Computed values

Calculations on the band of the rock of BH2 bonded to two Si (mixed with the twist of BH2 bonded to two Si; one mode per cell) at the reacting site after the step B2H6(g) → BH3* + BH3(g) (at the two atoms of one dimer (bare Si and bare Si)) on Si(001)-(2×1) surface terminated with hydrogen except at the reaction site (2.4 nm² cell) with r2SCAN+rVV10 (remark: not checked against measurements; this method's intensities are noisy on Si and Ge, and weak ones by twofold or more; the product may have lower forms) yield an IR band intensity per simulation cell (electric field along the surface normal) of 0.1 km/mol.
With rev-vdW-DF2, we obtain for the band of the bend of OH bonded to Si (mixed with the motion of the slab's own bonds; Si-O stretch of OH bonded to Si; the higher in wavenumber of 2 such; 3 modes per cell) at the reacting site before the step O-H* + HfBr4 → O-HfBr3* + HBr on hydroxylated (101) face of α-cristobalite SiO₂ with 4.9 OH nm⁻² present as single silanols (1.6 nm² cell) (remark: not checked against measurements) an IR band intensity per simulation cell (electric field along the surface normal) of 26 km/mol.